Simulation summary

[DFT-HSE06] Mn2FeMoO6 (space group R3), Cl substituting for O (site 1 of 2), 1 in 24 (remark: doubtful): net spin moment of the cell = 43 μB, largest spin moment on one atom = 4.446 μB
[TASK] Pb4CdSeSTe3 (space group Cm, monoclinic): theoretical band gap = 1.2 eV
[DFT-HSE06] WB (space group C2/c), Pt substituting for W, 1 in 14: density of states within about 0.4 eV of the Fermi level = 0.294 states/eV per atom
[r²SCAN-L] RuPtNi2Al2 (space group P4mm, tetragonal) (remark: doubtful: it includes the strain energy of another functional's geometry): formation energy = -0.4 eV per atom
[DFT-HSE06] Ca2Pd2Cu4P5 (space group I4/mmm), neutral Pd vacancy, 26-atom cell: density of states within about 0.4 eV of the Fermi level = 0.225 states/eV per atom
[DFT-HSE06] Y4SiSeS2 (space group P2/m): formation energy = -1.9 eV per atom
[DFT-PBEsol] La2RuAlO6 (space group R-3, rhombohedral): bulk modulus = 200 GPa
[rSCAN] Sr2AgGeSi2 (space group Fmmm, orthorhombic), C replacing Si, substitution level 1/8 (remark: doubtful: it includes the strain energy of another functional's geometry): substitution energy = 2.5 eV
[DFT-HSE06] Ta2CN (space group Cmc21, orthorhombic): theoretical band gap = 0.0 eV
[SOGGA] UAsS (space group I4/mmm, tetragonal), neutral S-site vacancy, 30-atom supercell, referenced to the pure elements (remark: doubtful: it includes the strain energy of another functional's geometry): formation energy = 4.6 eV
[DFT-r2SCAN] PdNi2P, (010) film, about 8 Å thick (on the ordered crystal's own axes): work function = 4.7 eV
[DFT-PBEsol] Ag4Cu3 (space group C2/m, monoclinic): volume = 14 Å³ per atom
[OFR2] Hf2Si (space group I4/mcm), Zr substituting for Hf, 1 in 16 (remark: doubtful: it includes the strain energy of another functional's geometry): substitution energy = 0.0 eV
[DFT-r2SCAN] B5PAs3Sb(11-20) surface (space group R3m, rhombohedral), film 5.1 angstroms in thickness: surface energy = 1.5 J/m²
[MS-B86bl] EuCd2Sb2(0001) surface (space group P-3m1, trigonal), film 14.9 angstroms in thickness: work function = 3.5 eV
[DFT-PBEsol] MgAgZn2 (space group I-4m2, tetragonal): elastic constant C13 = 75.20 GPa, elastic constant C33 = 85.05 GPa, elastic constant C44 = 37.09 GPa, Poisson's ratio (Hill average) = 0.386, longitudinal speed of sound in a polycrystal = 3.909 km/s, transverse speed of sound in a polycrystal = 1.687 km/s
[DFT-PBEsol] chalcopyrite CuBSe2 (space group I-42d, tetragonal), Te replacing Cu, substitution level 1/10: net spin moment of the cell = 1 μB, largest spin moment on one atom = 0.259 μB
[DFT-r2SCAN] VTaO4 (space group I41md, tetragonal), Hf replacing Ta, substitution level 1/6: lattice constant a = 6.608 Å, lattice constant c = 6.068 Å, mean distance from the doped site to its 6 nearest neighbours = 2.075 Å, change in volume per atom = 0.027 %
[DFT-PBEsol] Cu2ZrS3(001) surface (space group C2/m, monoclinic), film 12.8 angstroms in thickness: ionization energy = 4.7 eV
[DFT-r2SCAN] Hg3S2Se (space group Cm, monoclinic), neutral Hg-site vacancy (next to 3 S and 1 Se), calculated in a cell of 36 atoms: mean outward shift of the defect site's first shell of neighbours = -0.176 Å, largest shift of a host atom = 0.261 Å
[r²SCAN+D3(BJ)-ATM] Ta2O5 (space group Pmmn, orthorhombic), As replacing O (site 1 of 3), 2.5% As-doped: net spin moment of the cell = 1 μB, largest spin moment on one atom = 0.454 μB
[DFT-HSE06] Sr2AlNbO6 (space group Fm-3m), Be substituting for Al, 1 in 4: theoretical widest gap near the Fermi level = 4.337 eV, theoretical gap between filled and empty levels = 0.000 eV
[mBEEF] Ta2Nb5 (space group R-3m): density of states within about 0.2 eV of the Fermi level = 1.438 states/eV per atom
[r²SCAN+rVV10] CsVSe2(001) surface (space group C2/c, monoclinic), film 8.0 angstroms in thickness: magnetic moment = 0.5 μB per atom